Simulation summary

Formula; Space group; Functional; ΔEf [eV per atom]; measured
LiNbO3-type ZnTiO3; R3c; MACE-MPA-0 (machine-learned potential); -2.51; ZnTiO3 (R-3): formation enthalpy -309.1 kcal/mol (298 K)